| crystal | case | method | remark | D(0 K) [eV] |
|---|---|---|---|---|
| the gas-phase dissociation SiMe2(NEt2)⁺ → SiMe2 + NEt2⁺ (rearranged) | - | ωB97M-V//ωB97X-D3(BJ) | not checked against measurements | 2.64 |
| the gas-phase dissociation PCl2Br⁻ → PCl2 + Br⁻ | - | ωB97M-V//ωB97X-D3(BJ) | not checked against measurements | 0.78 |
| anion dissociation (Ru(O)H2⁻ → Ru(O)H⁻ + H, gas phase) | - | ωB97M-V//ωB97X-D3(BJ) | not checked against measurements; a ground state's spin is unsure | 3.13 |
| gas-phase dissociation MoO2(Me-amd)⁺ → MoO2 + Me-amd⁺ (rearranged) | Me-amd: N,N'-dimethylacetamidinato | ωB97M-V//ωB97X-D3(BJ) | not checked against measurements | 5.88 |
| gas-phase dissociation TiF3(NMe2)⁻ → TiF2(NMe2)⁻ + F | - | ωB97M-V//ωB97X-D3(BJ) | not checked against measurements; a ground state's spin is unsure | 6.45 |
| gas-phase dissociation La(iPrCp)⁻ → La⁻ + iPrCp | - | ωB97M-V//ωB97X-D3(BJ) | not checked against measurements; an atom's spin-orbit lowering may be too small | 4.36 |
| gas-phase elimination of the OH⁻ anion from TiO(OH)2⁻ to leave TiO(OH) | - | ωB97M-V//ωB97X-D3(BJ) | not checked against measurements | 4.68 |
| gas-phase dissociation In(OMe)2⁺ → In(OMe) + OCH3⁺ (rearranged) | - | ωB97M-V//ωB97X-D3(BJ) | not checked against measurements | 0.81 |
| gas-phase dissociation Hf(OMe)4(PH3)⁻ → Hf(OMe)3(PH3)⁻ (as loosely held pieces) + OCH3 | - | ωB97M-V//ωB97X-D3(BJ) | not checked against measurements; the ion is at best metastable | 4.16 |
| anion dissociation (MoF4⁻ → MoF3⁻ + F, gas phase) | - | ωB97M-V//ωB97X-D3(BJ) | not checked against measurements; a ground state's spin is unsure | 5.74 |
| unimolecular decomposition CoOI2⁻ → O⁻ + CoI2 in vacuum | - | ωB97M-V//ωB97X-D3(BJ) | not checked against measurements; unsure, as CCSD(T) disagrees | 4.78 |
| the gas-phase dissociation LaCl3(C2H4)⁺ → LaCl2(C2H4)⁺ + Cl | - | ωB97M-V//ωB97X-D3(BJ) | not checked against measurements | 1.34 |